DFT results

1. clean Cu(111), reaction [C6H6N]* + Hf(OiPr)4 → OiPr* + [C6H6N]Hf(OiPr)3 (Hf(OiPr)4 = tetraisopropoxohafnium) at a full inhibitor layer of aniline (bound by aniline → C6H6N* + ½ H2; 5.4 per nm²), surface cell area 1.48 nm², p = 10 Pa: transition-state theory on r2SCAN+rVV10 (remark: not checked against measurements; a surface atom is drawn up, over an unknown barrier; an inhibitor lifts off the surface, over an unknown barrier; an unconfirmed saddle; with estimated vibrations) common logarithm of the net per-site reaction rate in s⁻¹ at 150 °C, competition from other reactions ignored -29.0, common logarithm of the net per-site reaction rate in s⁻¹ at 250 °C, competition from other reactions ignored -23.1, common logarithm of the net per-site reaction rate in s⁻¹ at 350 °C, competition from other reactions ignored -19.1
2. amorphous SiO₂ surface with an OH density of 4.1 nm⁻², reaction Mo(CO)6 → Mo(CO)5* + CO at a full inhibitor layer of 1,2,4-triazole (bound by triazole + OH* → C2H2N3* + H2O; 3.4 per nm²), less one molecule per cell,, surface cell area 1.45 nm², p = 10 Pa: transition-state theory on rev-vdW-DF2//r2SCAN+rVV10 (remark: not checked against measurements; one patch of a glass that a learned potential made; the slab has a lower form; with estimated vibrations) common logarithm of the net per-site reaction rate in s⁻¹ at 150 °C, competition from other reactions ignored -15.3, common logarithm of the net per-site reaction rate in s⁻¹ at 250 °C, competition from other reactions ignored -12.4, common logarithm of the net per-site reaction rate in s⁻¹ at 350 °C, competition from other reactions ignored -10.5
3. amorphous Al₂O₃ surface with an OH density of 7.2 nm⁻², reaction O-H* + AlMe2(OiPr) → O-AlMe2* + iPrOH (AlMe2(OiPr) = isopropoxodimethylaluminium) at a full inhibitor layer of acetic acid (bound by AcOH + OH* → C2H3O2* + H2O; 5.4 per nm²), less one molecule per cell,, surface cell area 1.11 nm², p = 10 Pa: transition-state theory on rev-vdW-DF2//r2SCAN+rVV10 (remark: not checked against measurements; one patch of a glass that a learned potential made; the reference layer relaxed to a lower form; the slab has a lower form; with estimated vibrations) common logarithm of the net per-site reaction rate in s⁻¹ at 150 °C, competition from other reactions ignored -8.6, common logarithm of the net per-site reaction rate in s⁻¹ at 250 °C, competition from other reactions ignored -7.7, common logarithm of the net per-site reaction rate in s⁻¹ at 350 °C, competition from other reactions ignored -7.2
4. bare Mo(110), reaction Mo(NtBu)2(NMe2)2 → Mo(NtBu)2(NMe2)* + NMe2* (Mo(NtBu)2(NMe2)2 = bis(tert-butylimido)bis(dimethylamido)molybdenum) at a full inhibitor layer of 3-hexyne (bound by hexyne → C6H9* + ½ H2; 3.3 per nm²), 1.54 nm² cell, gas at 10 Pa: transition-state theory on optB88-vdW//r2SCAN+rVV10 (remark: not checked against measurements; from a constrained structure, not a true saddle; its electronic state is in doubt; the final products' energy is unknown; with estimated vibrations) common logarithm of the net per-site reaction rate in s⁻¹ at 150 °C, competition from other reactions ignored -40.6, common logarithm of the net per-site reaction rate in s⁻¹ at 250 °C, competition from other reactions ignored -34.3, common logarithm of the net per-site reaction rate in s⁻¹ at 350 °C, competition from other reactions ignored -30.0
5. clean Ru(0001), reaction Ru(dmbd)(CO)3 → C9H9O3Ru* + H* (by C-H scission; Ru(dmbd)(CO)3 = tricarbonyl(2,3-dimethylbutadiene)ruthenium) at a full inhibitor layer of acetic acid (bound by AcOH → C2H3O2* + ½ H2; 7.6 per nm²), less one molecule per cell,, surface cell area 1.57 nm², p = 10 Pa: transition-state theory on optB88-vdW//r2SCAN+rVV10 (remark: not checked against measurements; a product has no bond to the surface, and might desorb; assumes that the H is carried off; with estimated vibrations) common logarithm of the net per-site reaction rate in s⁻¹ at 150 °C, competition from other reactions ignored -21.5, common logarithm of the net per-site reaction rate in s⁻¹ at 250 °C, competition from other reactions ignored -17.9, common logarithm of the net per-site reaction rate in s⁻¹ at 350 °C, competition from other reactions ignored -15.5
6. bare TiN(100) surface, reaction [C5H7O2]* + MoCl5 → Cl* + [C5H7O2]MoCl4* at a full inhibitor layer of acetylacetone (enol) (bound by Hacac → C5H7O2* + ½ H2; 3.4 per nm²), surface cell area 1.78 nm², p = 10 Pa: transition-state theory on optB88-vdW//r2SCAN+rVV10 (remark: not checked against measurements; each molecule is taken to wait as the bound ion; from a constrained structure, not a true saddle; other bonds change too; the adsorbed precursor is ionized, so this holds only at about one per cell; the product can fall back, so it assumes a further step that takes 1 s; with estimated vibrations) common logarithm of the net per-site reaction rate in s⁻¹ at 250 °C, competition from other reactions ignored -12.1, common logarithm of the net per-site reaction rate in s⁻¹ at 400 °C, competition from other reactions ignored -8.6, common logarithm of the net per-site reaction rate in s⁻¹ at 550 °C, competition from other reactions ignored -8.0
7. amorphous HfO₂ surface with an OH density of 6.7 nm⁻², reaction SiMe3(NMe2) → SiMe3* + NMe2* (with further changes of bonds; SiMe3(NMe2) = (dimethylamino)trimethylsilane), surface cell area 1.19 nm², p = 10 Pa: transition-state theory on rev-vdW-DF2//r2SCAN+rVV10 (remark: this method missed its lab check on sticking probabilities; one patch of a glass that a learned potential made; other bonds change too; the product can fall back, so it assumes a further step that takes 1 s; with estimated vibrations) common logarithm of the net per-site reaction rate in s⁻¹ at 150 °C, competition from other reactions ignored -11.7, common logarithm of the net per-site reaction rate in s⁻¹ at 250 °C, competition from other reactions ignored -10.1, common logarithm of the net per-site reaction rate in s⁻¹ at 350 °C, competition from other reactions ignored -9.1, common logarithm of the net per-site reaction rate in s⁻¹ at 450 °C, competition from other reactions ignored -9.3
8. amorphous Si₃N₄ with 4.3 NH₂ and 4.3 NH per 100 Å² of surface, reaction [C2F3O2]* + Ru(tmm)(CO)3 → [C2F3O2]Ru(tmm)(CO)2* + CO (Ru(tmm)(CO)3 = tricarbonyl(trimethylenemethane)ruthenium) at a full inhibitor layer of CF3COOH (bound by CF3COOH + NH2* → C2O2F3* + NH3; 3.4 per nm²), less one molecule per cell,, surface cell area 1.16 nm², p = 10 Pa: transition-state theory on HSE06-D3(BJ)//r2SCAN+rVV10 (remark: not checked against measurements; an unconfirmed saddle; its edge-sharing tetrahedra may be unusually reactive; one patch of a glass that a learned potential made; the separated products may be too high; the slab has a lower form; with estimated vibrations) common logarithm of the net per-site reaction rate in s⁻¹ at 150 °C, competition from other reactions ignored -15.2, common logarithm of the net per-site reaction rate in s⁻¹ at 250 °C, competition from other reactions ignored -12.3, common logarithm of the net per-site reaction rate in s⁻¹ at 350 °C, competition from other reactions ignored -10.4
9. clean W(110), reaction [C5H4N]* + HfCp(NMe2)3 → NMe2* + [C5H4N]Hf(C5H5)(NMe2)2* (HfCp(NMe2)3 = (cyclopentadienyl)tris(dimethylamido)hafnium) at a full inhibitor layer of pyridine (bound by pyridine → C5H4N* + ½ H2; 4.7 per nm²), surface cell area 1.48 nm², p = 10 Pa: transition-state theory on rev-vdW-DF2//r2SCAN+rVV10 (remark: not checked against measurements; from a constrained structure, not a true saddle; the final products' energy is unknown; with estimated vibrations) common logarithm of the net per-site reaction rate in s⁻¹ at 150 °C, competition from other reactions ignored -73.8, common logarithm of the net per-site reaction rate in s⁻¹ at 250 °C, competition from other reactions ignored -61.1, common logarithm of the net per-site reaction rate in s⁻¹ at 350 °C, competition from other reactions ignored -52.4